| Compound | Method | Remark | Excess energy of P on a substitutional site over the most favorable P configuration there [eV] | Energy of the P_Ir–v_Ir pair above the most favourable P configuration there [eV] | ΔE of the P interstitial or interstitialcy vs. the most stable P configuration there [eV] |
|---|---|---|---|---|---|
| P grain boundary diffusion along the Σ9 (221)[1-10] symmetric tilt boundary in fcc Ir | PBEsol | the same calculation in r2SCAN missed its lab check | 0.65 | 1.71 | 0.00 |